Simulation summary

clean Cu(111), surface Cu atom (bonded to H and 9 Cu, and to Ge of the adsorbate; 0.1 Å above the adsorbate-free surface's top heavy atom; one of 2 alike) beside intact adsorbed Ge2H6, at a coverage of 1.14/nm²; r2SCAN on r2SCAN+rVV10 geometries (remark: partly dissociated, with a bond stretched by over 18%; at best metastable, as a reacted form is lower); Bader charge on Cu in the ground state 0.03 e; Bader charge of Cu with the core hole (hole charge included) 0.54 e